crystal  case  theory  remark  net areal density of Ir atoms added per cycle at 100 °C [atoms/nm²]  net areal density of Ir atoms added per cycle at 200 °C [atoms/nm²]  net areal density of Ir atoms added per cycle at 300 °C [atoms/nm²]
thermal ALD of Ir on Ir(100) using Ir(EtCp)(COD) and NH₃  doses: 10 Pa for 2 s then 100 Pa for 10 s, with 5 s purges, cod: 1,5-cyclooctadiene  a mean-field microkinetic model on rev-vdW-DF2 (worse than guessing on published processes)  this model missed its lab check; the model has no sink for the precursor's carbon, so any that stays limits growth; no growth of Ir, with solid C favoured; that may be false, as this functional puts deposition too far uphill  0.00  0.00  0.00